* a-InGaZnO4 (low density, 5.53 g/cc), Zn atom (bonded to 4 O at 1.92 to 1.99 Å) (the higher in coupling of 2 such), quenched, defect-free, sample ID 6: r2SCAN with semicore states (remark: such values missed their lab check; a learned potential made the glass) QCC C_Q for Zn-67 -8.8 MHz